Computed values

We ran PBE+D3(BJ) on Ga2SeS (P63mc) (-1.5% biaxial strain in the (0001) plane) and found that its electron band mass is 0.46 m₀.
We ran r2SCAN on a 2D form of GaTe (biaxial strain ε∥ = +1.5%) and found that its electron band mass is 0.28 m₀.
We ran r2SCAN on Li3PS4 (I-42m) (under 5 GPa) and found that its electron band mass is 0.54 m₀.
We ran PBE on Ge3N8Si3 (Cc) (under 5 GPa) and found that its electron band mass is 0.39 m₀.
We ran r2SCAN on ScInN2 (R-3m) (+3% uniaxial strain along [0001]) and found that its electron band mass is 0.68 m₀.
We ran PBE on AlGa2GdO6 (Cm) and found that its electron band mass is 0.31 m₀.
We ran rSCAN on MgS2Sn (P4mm) and found that its electron band mass is 0.28 m₀.
We ran PBE on InGaAlN3 (P3m1) (+2.25% biaxial strain in the (0001) plane) and found that its electron band mass is 0.14 m₀.
We ran PBEsol on Al4P3As (Cm) (remark: doubtful) and found that its electron band mass is 0.31 m₀.
We ran r2SCAN on GeInO7ScSi (P1) and found that its electron band mass is 0.45 m₀.
When AuCsF2 (R-3m) (lattice parameters set to CsAgF2 values) is calculated with PBE+D3(BJ), the electron band mass is 0.55 m₀.
We ran r2SCAN on Bi2O6W (Aea2) (remark: doubtful) and found that its electron band mass is 1.42 m₀.